LDA predicts that B substituting for C (site 1 of 2) in Ti5Al2C3 (space group R-3m) (16.7% B) has a DOS near EF (about ±0.4 eV) of 0.448 states/eV per atom.
optB88-vdW predicts that BaIr₂P₂ (space group I4/mmm, #139) has a DOS near EF (about ±0.4 eV) of 0.452 states/eV per atom.